{"compound": "Rh2Au2Hg2Cd3", "space_group": "No. 65", "method": "GGA-PBEsol", "shear modulus [GPa]": 25, "Young's modulus [GPa]": 71}
{"compound": "AcTaO4", "space_group": "Pnma", "method": "r²SCAN+rVV10", "shear modulus [GPa]": 63, "Young's modulus [GPa]": 160}
{"compound": "Ti2BP", "space_group": "No. 194", "method": "r²SCAN", "shear modulus [GPa]": 104, "Young's modulus [GPa]": 257}
{"compound": "schafarzikite-type CoAs2O4", "method": "r²SCAN+U", "shear modulus [GPa]": 27, "Young's modulus [GPa]": 71}